PBE+D3(BJ) run on CuPt-ordered InGaSb2 (R3m) (remark: doubtful: it includes the strain energy of another functional's geometry) finished: heat of formation = -0.05 eV atom⁻¹
DFT (PBE) run on In6P4SbAs (No. 8) (remark: doubtful: it includes the strain energy of another functional's geometry) finished: heat of formation = -0.19 eV atom⁻¹
MACE-MPA-0+D3(BJ) (machine-learned potential) run on RbKS3 (No. 36) finished: heat of formation = -0.96 eV atom⁻¹
DFT (LDA) run on clinocervantite (SbO2) finished: heat of formation = -1.51 eV atom⁻¹ [measured: Sb2O4 (cervantite, Pna21): formation enthalpy -907.5 kJ/mol (298.15 K)]
PET-MAD-S 1.6 (machine-learned potential) run on Pd2SeS3 (No. 7) finished: heat of formation = -0.36 eV atom⁻¹
DFT (PBE) run on SbI3, nanosheet finished: heat of formation = -0.53 eV atom⁻¹
DFT (LDA) run on WGeSi (No. 107) (remark: doubtful: it includes the strain energy of another functional's geometry) finished: heat of formation = -0.20 eV atom⁻¹
DFT (LDA) run on In2GaSe2S (No. 8) (remark: doubtful: it includes the strain energy of another functional's geometry) finished: heat of formation = -0.51 eV atom⁻¹